compound, symmetry, system, functional, remark, result
Ba₈In₈O₁₉, Cm, "In vacancy (V_In), Wyckoff position 2a at (0.75, 0, 0.33), chemical potentials most favourable to the defect", r²SCAN with HSE06 band edges, further charges may be stable, defect formation energy at mid-gap 4.00 eV
O₃Rh₂, Pbcn, "neutral Rh vacancy (V_Rh), rhodium chemical potential at its upper limit", r2SCAN meta-GGA, -, defect formation energy 2.45 eV
α-GaN, -, Sc replacing Ga neighboring a native N interstitial (Sc_Ga–Nᵢ), HSE06 hybrid DFT, -, total magnetisation (charge state +2) 1 Bohr magnetons; total magnetisation (charge state +1) 2 Bohr magnetons; total magnetisation (charge state 0) 1 Bohr magnetons; total magnetisation (charge state -1) 0 Bohr magnetons
O₃PbZr, Pbam, "N replacing O (N_O), 4f site at (0, 0.5, 0.27), at the chemical potential limit giving the lowest defect formation energy", r²SCAN with HSE06 band edges, -, defect formation energy at mid-gap 2.78 eV
As₂O₆S, P2₁2₁2, Cr replacing As (Cr_As), HSE06 hybrid DFT, -, (+1/0) CTL above the VBM 0.55 eV; (+1/0) CTL below the CBM 5.24 eV; (0/−1) CTL above the VBM 3.26 eV; (0/−1) CTL below the CBM 2.53 eV; (−1/−3) CTL above the VBM 4.98 eV; (−1/−3) CTL below the CBM 0.82 eV
La₂O₃, -, "diffusion of interstitial N, hexagonal, q = +3", RPA+ on r²SCAN's orbitals, this method missed its lab check, diffusion barrier in the (0 0 1) plane 0.49 eV
BaP₄Te₂, Pnma, "S replacing P (S_P), 4c site (0.1, 0.25, 0.67)", r²SCAN+rVV10 with HSE06 band edges, further charges may be stable, 300 K emission peak width (FWHM) for capture of a VBM hole by the -1 charge state 0.31 eV
La₃O₄Se₃Sr, Amm2, "(010) slab, outermost layer La3O4Se3Sr, subsurface La3O4Se3Sr", r2SCAN meta-GGA, -, work function φ 3.26 eV
Ba5Al5Sn, P-6m2, "(10-11) surface, ending in BaAl over 2 Ba", r2SCAN meta-GGA, -, work function φ 2.15 eV
CoMn₂Sn₃, Cmmm, "(010) slab, outermost layer half a layer of CoSn, subsurface Sn", r2SCAN meta-GGA, -, local magnetic moment of the topmost Co atoms 1.75 Bohr magnetons; local magnetic moment of the topmost Mn atoms 3.58 Bohr magnetons
ClK₃O, Pnma, "(010) slab, outermost layer KCl, subsurface K, from the bulk band edges", r²SCAN+rVV10, -, CBM depth below vacuum 1.04 eV
Co5PtS8, F-43m, "(110) surface, ending in half a plane of S over half a plane of Co, half a plane of S and Co3PtS4", r2SCAN meta-GGA, -, outward shift δz of outer S atoms with respect to mid-slab -0.09 Å
O₄VZr, C2/m, "(110) slab, outermost layer O, subsurface O and V, from the bulk band edges", HSE06 hybrid DFT, -, VBM depth below vacuum 6.83 eV
SrCl2, -, "Cl migration by the vacancy mechanism, fluorite-type, charge +1", RPA+ on HSE06's orbitals, -, migration energy for a single jump over the shortest distance (3.50 Å) 0.22 eV
tetragonal perovskite O₃PbTi, -, "O vacancy (V_O), Wyckoff site 1b, x = 0.5, y = 0.5, z = 0.84, growth conditions minimizing the defect formation energy", r²SCAN with HSE06 band edges, further charges may be stable, formation energy at the VBM for charge state +2 -2.13 eV; formation energy at the VBM for charge state 0 2.73 eV
Ba₂P₂Se₆, P2₁/c, "Br replacing Se (Br_Se), Wyckoff 4e, fractional coordinates (0.33, 0.52, 0.26), defect formation energy minimized over allowed chemical potentials", r²SCAN+rVV10 with HSE06 band edges, -, formation energy at the VBM for charge state +1 -0.12 eV; formation energy at the VBM for charge state 0 1.29 eV; formation energy at the VBM for charge state -1 2.88 eV